Simulation summary

When Au3Sn2Sb2 in No. 12 is calculated with DFT-PBEsol, the formation enthalpy is -0.1 eV atom⁻¹.

When the (110) surface of ScZrRuAg in P4mm (6.7 Å film) is calculated with DFT (LDA), the computed E_gap is 0.0 eV.

When a neutral Ta-on-V antisite in TaVW4 in P4/mmm (24-atom cell) is calculated with DFT (r2SCAN), the density of states within about 0.4 eV of the Fermi energy is 0.457 states/eV per atom.

We ran MS2 on ordered Sn0.5Si0.5O2 in No. 186 and found that its effective mass of electrons is 0.49 mₑ.

We ran PET-MAD-S 1.6 (machine-learned potential) on PdSiGe2P2 in No. 1 and found that its isotropic aggregate VS is 3.249 km s⁻¹ and its θD^el is 408.7 K.

When a 2D sheet of ScSb5Se3Te6 in No. 8 (2-layer-thick film) is calculated with HSE06+D3, the computed E_gap is 0.8 eV.

When a neutral Sn-on-Si antisite (site 4 of 5) in Sn7Si5 in Pm (24-atom cell, Si-rich) is calculated with r²SCAN+rVV10 (remark: doubtful: it includes the strain energy of another functional's geometry), the E_form is -0.4 eV.

We ran hybrid DFT (HSE06) on a (110) surface slab of AuBi (about 10 Å thick, with silver in place of the outermost gold) and found that its workfunction is 4.3 eV.

We ran SevenNet-l3i5 (machine-learned potential) on Cu substituting for Zn (site 3 of 3) in MgZn3Se3Te in R3m (1 in 12) and found that its ΔE_sub is 1.0 eV.

When a neutral Ga-on-As antisite in Ga4NP2As in P3m1 (32-atom cell) is calculated with r²SCAN+D3(BJ)-ATM, the density of states within about 0.4 eV of the Fermi energy is 0.065 states/eV per atom.

We ran hybrid DFT (HSE06) on P at the Sn position (next to 2 Si and 2 Sn) in Sn3Ge8Si in No. 25 (sublattice concentration 1/12) and found that its ΔE_sub is 0.1 eV.

We ran DFT-PBEsol on the (100) surface of Ga3Al2P3Sb2 in Imm2 (6.1 Å film) and found that its surface energy is 0.8 J m-2.

When MgCd3Zn2S6 in No. 157 is calculated with MACE-MPA-0+D3(BJ) (machine-learned potential), the bulk modulus B is 63 GPa.

We ran DFT (r2SCAN) on RhPt2Ge4(010) in No. 12 (5.0 Å thick film) and found that its ⟨dNN⟩ is 2.430 angstrom, its distance between the top and bottom atomic planes of the slab is 3.349 angstrom and its minimum nearest-neighbour distance is 2.410 angstrom.

When the neutral Mg vacancy in MgScCu2Ga2 in No. 164 (relative to the pure elements, supercell of 36 atoms) is calculated with DFT-PBEsol, the E_form is 2.0 eV.

When In at the Sn position (site 1 of 2) in CdSnO2 in No. 11 (sublattice concentration 1/8) is calculated with HSE06+D3(BJ), the computed widest DOS gap near the Fermi level EF is 0.748 eV, the computed electronic gap between occupied and empty levels is 0.748 eV, the total magnetization of the cell is 1 μB and the maximum site-projected spin moment is 0.074 μB.

When B2CS in No. 122 is calculated with DFT (r2SCAN), the effective mass of electrons is 0.35 mₑ.

When S substituting for O (site 3 of 3) in Ca6O5F in C2/m (1 in 15) is calculated with hybrid DFT (HSE06), the density of states within about 0.4 eV of the Fermi energy is 0.187 states/eV per atom.

We ran hybrid DFT (HSE06) on ordered Al2Te0.5S2.5 in No. 44 and found that its atomic volume is 25 A^3/atom.

When a neutral Se-on-S antisite (site 2 of 2) in a sheet of Pt3TeS4Se (relative to the pure elements, supercell of 36 atoms) is calculated with r²SCAN+rVV10, the E_form is 0.2 eV.

We ran hybrid DFT (HSE06) on La2NiSn4 in No. 38 and found that its density of states within about 0.2 eV of the Fermi energy is 0.374 states/eV per atom.

We ran hybrid DFT (HSE06) on KAuTe2(100) in No. 127 (4.0 Å thick film) and found that its ⟨dNN⟩ is 2.901 angstrom, its distance between the top and bottom atomic planes of the slab is 2.228 angstrom and its minimum nearest-neighbour distance is 2.659 angstrom.

We ran hybrid DFT (HSE06) on Cd at the Si position in A15 Nb3Si (sublattice concentration 1/8) and found that its ΔE_sub is 2.5 eV.

When Li2ZnSiS4(100) in No. 82 (5.5 Å thick film) is calculated with DFT-PBEsol, the E_vac − E_VBM is 5.8 eV.